First-principles data

Calculations on As for Ge in plane 5 (site 3, with 3 Ge and 1 Si as neighbours) at a contact of amorphous Ti0.50(Si,Ge)0.50 on Si0.5Ge0.5, sample 9 with DFT-r2SCAN yield a dopant-induced volume change of 4.88 Å3, an energy remaining after the dopant is removed of 0.00037 eV and an unsigned residual change in volume following dopant removal of 0.53 Å3.
Calculations on the boron dopant replacing silicon at site 1 of atomic plane 3 (coordinated by 4 Si) at the interface between silicon and amorphous Ti0.50Si0.50, sample 26 with DFT-r2SCAN yield a dopant-induced volume change of -11.6 Å3, an energy remaining after the dopant is removed of 0.0014 eV and an unsigned residual change in volume following dopant removal of 0.36 Å3.
With DFT-r2SCAN, we obtain for S for Ge in the film (site 3, with 4 Ti and 3 Si as neighbours) at a contact of amorphous Ti0.50(Si,Ge)0.50 on Si0.5Ge0.5, wide sample 3 a dopant-induced volume change of 5.28 Å3, an energy remaining after the dopant is removed of 0.24 eV and an unsigned residual change in volume following dopant removal of 1.1 Å3.
With DFT-r2SCAN, we obtain for the tin dopant replacing silicon at site 1 of atomic plane 4 (coordinated by 4 Si) at the interface between silicon and amorphous Mo0.33Si0.67, sample 2 a dopant-induced volume change of 9.37 Å3, an energy remaining after the dopant is removed of -0.0015 eV and an unsigned residual change in volume following dopant removal of 1.5 Å3.
Calculations on P replacing Si in atomic plane 1 of the interface between amorphous Ti0.50Si0.50 and Si (site 6, coordinated to 4 Ti and 3 Si, wide sample 4) with DFT-r2SCAN yield a dopant-induced volume change of 0.697 Å3, an energy remaining after the dopant is removed of 0.0016 eV and an unsigned residual change in volume following dopant removal of 0.31 Å3.
Calculations on Sb for Si in plane 3 (site 1, with 4 Si as neighbours) at a contact of amorphous Ni0.50Si0.50 on Si, sample 3 with DFT-r2SCAN yield a dopant-induced volume change of 8.27 Å3, an energy remaining after the dopant is removed of 0.0012 eV and an unsigned residual change in volume following dopant removal of 0.23 Å3.
With DFT-r2SCAN, we obtain for S for Si in plane 1 (site 1, with 4 Si as neighbours) at a contact of amorphous Ti0.50Si0.50 on Si, sample 20 a dopant-induced volume change of -1.62 Å3, an energy remaining after the dopant is removed of 0.00042 eV and an unsigned residual change in volume following dopant removal of 0.15 Å3.
With DFT-r2SCAN, we obtain for an amorphous Ti0.50(Si,Ge)0.50 contact on Si0.5Ge0.5 (sample 16) with B next to 3 Ti, 2 Ge and 4 Si atoms at void site 2 of the film a dopant-induced volume change of -1.06 Å3, an energy remaining after the dopant is removed of 0.0011 eV and an unsigned residual change in volume following dopant removal of 0.37 Å3.
Calculations on Se_Ge at the a-Ti0.50(Si,Ge)0.50/Si0.5Ge0.5 contact (plane 5, site 8, 1 Ge + 3 Si neighbours, wide sample 3) with DFT-r2SCAN yield a dopant-induced volume change of 4.91 Å3, an energy remaining after the dopant is removed of 0.00092 eV and an unsigned residual change in volume following dopant removal of 0.44 Å3.
Calculations on Sb for Ge in the film (site 6, with 5 Ti, 1 Ge and 1 Si as neighbours) at a contact of amorphous Ti0.50(Si,Ge)0.50 on Si0.5Ge0.5, wide sample 4 with DFT-r2SCAN yield a dopant-induced volume change of 4.71 Å3, an energy remaining after the dopant is removed of -0.00049 eV and an unsigned residual change in volume following dopant removal of 0.086 Å3.
With DFT-r2SCAN, we obtain for As for Si in plane 3 (site 1, with 4 Si as neighbours) at a contact of amorphous Ti0.50Si0.50 on Si, sample 17 a dopant-induced volume change of 1.98 Å3, an energy remaining after the dopant is removed of 0.00042 eV and an unsigned residual change in volume following dopant removal of 0.26 Å3.
Calculations on the tin dopant replacing silicon at site 1 of atomic plane 3 (coordinated by 4 Si) at the interface between silicon and amorphous Ti0.50Si0.50, sample 17 with DFT-r2SCAN yield a dopant-induced volume change of 8.43 Å3, an energy remaining after the dopant is removed of 0.00032 eV and an unsigned residual change in volume following dopant removal of 0.074 Å3.